DFT results

r²SCAN run on Ca6 Mo1 O12 W1 in R3, rhombohedral finished: density ρ = 4.45 g/cm³, E_hull (compound itself excluded from the hull) = 29 meV per atom, E_coh = 5.98 eV per atom
GGA-PBE run on Sb1 Te1 Tm1 in P4/nmm, tetragonal finished: density ρ = 8.37 g/cm³, E_hull (compound itself excluded from the hull) = -24 meV per atom, DOS(EF) = 0.25 per eV per atom
r²SCAN run on Ba2 Cs3 Ni1 Rb4 in C2/m, monoclinic finished: density ρ = 2.09 g/cm³, E_hull (compound itself excluded from the hull) = 44 meV per atom, E_coh = 1.33 eV per atom, DOS(EF) = 0.82 per eV per atom
r²SCAN run on O2 V1 in P21/c, monoclinic finished: density ρ = 4.18 g/cm³, E_hull (compound itself excluded from the hull) = 22 meV per atom, E_coh = 6.04 eV per atom [experiment: density = 4.65 g/cm³ (monoclinic, X-ray density), cohesive energy = 5.96 eV per atom (heats of formation)]
r²SCAN run on Al2 Si1 Zr1 in I4/mmm, tetragonal finished: density ρ = 4.32 g/cm³, E_hull (compound itself excluded from the hull) = 43 meV per atom, E_coh = 4.86 eV per atom, DOS(EF) = 0.41 per eV per atom
r²SCAN+rVV10 run on Se3 Sn1 Zr1 in Pnma, orthorhombic finished: density ρ = 5.47 g/cm³, E_hull (compound itself excluded from the hull) = -2 meV per atom, E_coh = 4.65 eV per atom
GGA-PBE run on Ag1 S2 Se1 in P2/c, monoclinic finished: density ρ = 3.80 g/cm³, E_hull (compound itself excluded from the hull) = 127 meV per atom, E_coh = 2.72 eV per atom, DOS(EF) = 0.10 per eV per atom
r²SCAN run on Fe1 Hf1 Si1 in Pnma, orthorhombic finished: density ρ = 9.75 g/cm³, E_hull (compound itself excluded from the hull) = -65 meV per atom, E_coh = 5.92 eV per atom, DOS(EF) = 0.21 per eV per atom
r²SCAN+rVV10 run on Au2 Br2 F4 Sn1 in Fmmm, orthorhombic finished: density ρ = 6.85 g/cm³, E_hull (compound itself excluded from the hull) = 44 meV per atom, E_coh = 3.44 eV per atom
r²SCAN+rVV10 run on NaBaP in P-62m finished: density ρ = 3.77 g/cm³, E_hull (compound itself excluded from the hull) = -85 meV per atom, E_coh = 3.29 eV per atom
r²SCAN run on Al1 Ge1 Sc1 in Cmcm, orthorhombic finished: density ρ = 4.48 g/cm³, E_hull (compound itself excluded from the hull) = -23 meV per atom, E_coh = 4.47 eV per atom, DOS(EF) = 0.31 per eV per atom
r²SCAN+U run on Co2 Cr1 Li1 O4 in C2/m, monoclinic finished: density ρ = 5.46 g/cm³
r²SCAN+rVV10 run on Mo1 Te1 in P63/m, hexagonal finished: density ρ = 6.83 g/cm³, E_hull (compound itself excluded from the hull) = 14 meV per atom, E_coh = 4.49 eV per atom, DOS(EF) = 0.43 per eV per atom
r²SCAN+rVV10 run on TaW4C5 in Amm2 finished: density ρ = 15.36 g/cm³, E_hull (compound itself excluded from the hull) = 95 meV per atom, E_coh = 8.26 eV per atom, DOS(EF) = 0.29 per eV per atom
r²SCAN+U run on MnSiO3 in P21/c finished: density ρ = 3.78 g/cm³, E_hull (compound itself excluded from the hull) = -1 meV per atom [experiment: density = 3.819 g/cm³ (primitive clinopyroxene)]
r²SCAN+U run on Sr2Fe2O5 in I4/mmm finished: density ρ = 5.04 g/cm³
r²SCAN run on LiFeNi2Sb2 in I-42d finished: density ρ = 7.13 g/cm³, E_hull (compound itself excluded from the hull) = 38 meV per atom, E_coh = 3.72 eV per atom, DOS(EF) = 0.37 per eV per atom
r²SCAN+U run on Ba2 Hf1 Mo1 O6 in I4/mmm, tetragonal finished: density ρ = 7.59 g/cm³
r²SCAN run on Ba1 Ni1 Se2 in P4/nmm, tetragonal finished: density ρ = 5.84 g/cm³, E_hull (compound itself excluded from the hull) = 36 meV per atom, E_coh = 4.27 eV per atom, DOS(EF) = 0.25 per eV per atom
r²SCAN+U run on CoFeF6 in P4/mmm finished: density ρ = 3.39 g/cm³, E_hull (compound itself excluded from the hull) = 18 meV per atom
r²SCAN run on Co1 H7 Mn2 in R-3m, rhombohedral finished: density ρ = 3.48 g/cm³, E_hull (compound itself excluded from the hull) = 8 meV per atom, E_coh = 2.82 eV per atom
r²SCAN run on HgIn2S4 in Fd-3m finished: density ρ = 5.66 g/cm³, E_hull (compound itself excluded from the hull) = -27 meV per atom, E_coh = 3.08 eV per atom [experiment: density = 5.79 g/cm³ (spinel)]
r²SCAN+rVV10 run on CrThN2H in P42/mnm finished: density ρ = 9.31 g/cm³, E_hull (compound itself excluded from the hull) = 118 meV per atom, E_coh = 5.56 eV per atom, DOS(EF) = 0.25 per eV per atom
r²SCAN run on Co1 Ga2 Ir1 Mn4 in Pmn21, orthorhombic finished: density ρ = 9.32 g/cm³, E_coh = 4.12 eV per atom, DOS(EF) = 0.32 per eV per atom